Simulation summary

Crystal	Case	Method	Remark	Bond length Cl-Ti [Å]	Bond length Cl-Ir (to the surface) [Å]	Height above the adsorbate-free surface's top heavy atom [Å]
pristine Ir(111)	Cl atom (in Cl3Ti; bonded to Ti, and to Ir of the surface; one of 2 alike) of the adsorbed product of the step TiCl4 → TiCl3* + Cl*, adsorbed at an areal density of 0.98/nm²	r²SCAN+rVV10	the product may have lower forms	2.30	2.47	2.6